Calculated properties

Task: estimate the transition-state theory on ωB97M-V//r2SCAN+rVV10 result for (ethylcyclopentadienyl)(pyrrolyl)ruthenium adsorbed on a full inhibitor layer of (dimethylamino)trimethylsilane (bound by SiMe3(NMe2) + H* → SiC3H9* + C2H7N; 2.8 per nm²) on amorphous SiO$_2$ surface with an OH density of 4.1 nm⁻² (1.45 nm² cell) (remark: not checked against measurements; one patch of a glass that a learned potential made; the slab has a lower form; with estimated vibrations).
Answer: 150 °C rate constant for desorption as the intact molecule, as log10(k/s⁻¹) 10.3, 250 °C rate constant for desorption as the intact molecule, as log10(k/s⁻¹) 11.8 and 350 °C rate constant for desorption as the intact molecule, as log10(k/s⁻¹) 12.8

Q: What does transition-state theory on optB88-vdW//r2SCAN+rVV10 give for tricarbonyl(trimethylenemethane)ruthenium adsorbed on a full inhibitor layer of 2,2,6,6-tetramethyl-3,5-heptanedione (enol) (bound by Hthd → C11H19O2* + ½ H2; 1.7 per nm²) on TiN(100) (clean surface) (1.78 nm² cell) (remark: not checked against measurements; with estimated vibrations)?
A: The 150 °C rate constant for desorption as the intact molecule, as log10(k/s⁻¹) is 11.2 and the 250 °C rate constant for desorption as the intact molecule, as log10(k/s⁻¹) is 12.5.

Task: estimate the transition-state theory on optB88-vdW//r2SCAN+rVV10 result for isopropoxodimethylaluminium adsorbed on a full inhibitor layer of butanethiol (bound by BuSH → C4H9S* + ½ H2; 6.1 per nm²) on clean W(110) (1.48 nm² cell) (remark: not checked against measurements; with estimated vibrations).
Answer: 150 °C rate constant for desorption as the intact molecule, as log10(k/s⁻¹) 12.8

Task: estimate the transition-state theory on optB88-vdW//r2SCAN+rVV10 result for HfCl4 adsorbed on a full inhibitor layer of butanethiol (bound by BuSH → C4H9S* + ½ H2; 5.9 per nm²) on bare Cu(100) (1.01 nm² cell) (remark: not checked against measurements; with estimated vibrations).
Answer: 150 °C rate constant for desorption as the intact molecule, as log10(k/s⁻¹) 12.4